- inverse spinel SnZn₂O₄ [P4₁22], Au_{Zn} defect, Wyckoff 4c, CN = 4 (O), d_avg = 1.99 Å: DD-RSH-CAM (remark: the carriers may be the host's own; a charge may not be stable; a further charge may be stable; this method missed its lab check) most positive stable charge state 3 e
- trigonal Te [P3121], interstitial Al: DD-RSH-CAM (remark: a charge may not be stable; a lower state may be missing; a further charge may be stable; this method missed its lab check) most positive stable charge state 3 e
- beta-SiC, Ta_{Si} defect: r²SCAN with HSE06 band edges (remark: a further charge may be stable) most positive stable charge state 1 e, lowest stable charge state 0.00 e
- normal spinel Al₂MgO₄, Fe_{Mg} defect: r²SCAN with HSE06 band edges (remark: the carriers may be the host's own; a charge may not be stable; this method missed its lab check) most positive stable charge state 2 e
- sinoite (Si₂ON₂), In_{Si} defect: DD-RSH-CAM (remark: a lower state may be missing; a further charge may be stable; this method missed its lab check) most positive stable charge state 3 e, lowest stable charge state -3 e
- alpha-GeSe, Ti_{Ge} defect: HSE06 (remark: a further charge may be stable; this method missed its lab check) most positive stable charge state 1 e
- alpha-AlF₃, Sb_{Al} defect: r²SCAN with HSE06 band edges (remark: a further charge may be stable) most positive stable charge state 2 e, lowest stable charge state -2 e
- WO3 [P21/c], interstitial As: r²SCAN with HSE06 band edges (remark: a lower state may be missing; a further charge may be stable) most positive stable charge state 3 e, lowest stable charge state 0.00 e